Simulation summary

gas-phase dissociation WCl5(NHMe) → WCl5 + NHMe | B2GP-PLYP-D3(BJ)//ωB97X-D3(BJ) (remark: not checked against measurements) | bond dissociation energy (BDE) at 0 K: 2.53 eV
clean (110) surface of tungsten, reaction HfCp(NMe2)3 → Hf(C5H5)(NMe2)2* + NMe2* (HfCp(NMe2)3 = (cyclopentadienyl)tris(dimethylamido)hafnium) at a full inhibitor layer of thiophene (bound by thiophene → C4H4S*; 2.7 per nm²), 1.48 nm² of surface per supercell | r²SCAN+rVV10 (remark: not checked against measurements; other bonds change too) | apparent barrier (transition state vs. separated reactants): 0.15 eV | ΔE‡ (from the adsorbed state): 1.19 eV | ΔE$_{TS}$ = E$_{TS}$(with inhibitor) − E$_{TS}$(without inhibitor), best site on each surface: 3.12 eV | reaction energy before product desorption, relative to the separated reactants: -0.95 eV